Computed values

| Compound | Space group | Method | Result |
|---|---|---|---|
| RbAu | Pm-3m | r2SCAN | 4p orbital population per Rb atom (occupied states) 6.0; DOS-weighted average of E − E_VBM over occupied Rb 4p states -11.65 eV; 5d orbital population per Au atom (occupied states) 9.9; DOS-weighted average of E − E_VBM over occupied Au 5d states -2.80 eV |
| Sc2Hf4Ga3N3 | C2/c | r2SCAN | calculated E_gap 0.00 eV |
| Mg2RhIrSn4 | Amm2 | r2SCAN | imaginary part of the interband dielectric function at 3 eV 17; imaginary part of the interband dielectric function at 5 eV 11 |
| TlCoSbF6 | P3 | r2SCAN+U | magnetization 0.23 T |
| Ba2GeSe5 | P2_1/c | r2SCAN+rVV10 | splitting of the top two valence bands 0.00 eV |
| Sr3FeTiO7 | I4mm | r2SCAN+U | stiffness coefficient c11 263 GPa; stiffness coefficient c12 81.3 GPa; stiffness coefficient c13 92.2 GPa; stiffness coefficient c33 254 GPa; stiffness coefficient c44 79.6 GPa; stiffness coefficient c66 97.6 GPa |
| LaRhIrSnP | P4/nmm | r2SCAN | Drude plasma energy ħΩ_p 3.69 eV; √⟨v_F²⟩ 5.36 ×10⁵ m/s; ρλ 20.3 ×10⁻¹⁶ Ω m²; lowest free-carrier plasma energy 2.93 eV; maximum plasma frequency 4.02 eV; electrical resistivity times electron mean free path (ρ·λ) for transport along the best axis 17.0 ×10⁻¹⁶ Ω m² |
| Ca3In2 | C2/c | r2SCAN | 5s orbital population per In atom (occupied states) 1.5; band center ε_5s − EF of occupied In states -5.24 eV; 5p orbital population per In atom (occupied states) 3.2; band center ε_5p − EF of occupied In states -1.31 eV |
| BaCa2Zn | I4/mmm | r2SCAN | 5p orbital population per Ba atom (occupied states) 6.0; band center ε_5p − EF of occupied Ba states -13.91 eV; 3d orbital population per Zn atom (occupied states) 10; band center ε_3d − EF of occupied Zn states -7.13 eV |
| Ba2AgAu3 | Fmmm | r2SCAN | reflectivity for light of wavelength 450 nm 40 %; reflectivity for light of wavelength 550 nm 49 %; reflectivity for light of wavelength 633 nm 51 %; reflectivity for light of wavelength 650 nm 51 % |
| Ag2AuPS4 | Fmm2 | r2SCAN | electron band mass 0.25 m_e |
| CeIrSi2 | Cmcm | r2SCAN | 3p orbital population per Si atom (occupied states) 2.7; band center ε_3p − EF of occupied Si states -3.53 eV |